Calculated properties

Within B2GP-PLYP-D3(BJ)//ωB97X-D3(BJ), the gas-phase dissociative ionization e⁻ + SiOFBr → SiOBr + F⁺ + 2 e⁻ (remark: not checked against measurements) is found to have a reaction threshold energy from thermochemistry at 0 K of 23.36 eV.
SiGe (F-43m) with C on 3.12% of the Ge sites (7.3×10²⁰ cm⁻³) (ordered alloy, periodic array of neutral dopants, at the undoped r2SCAN lattice, no spin-orbit coupling) was studied in LAK on r²SCAN geometries (remark: not checked against measurements), where its rms electron–impurity matrix element times supercell volume at momentum transfer 0.57 Å⁻¹, 0.04 eV from the band edge equals 41 eV Å³.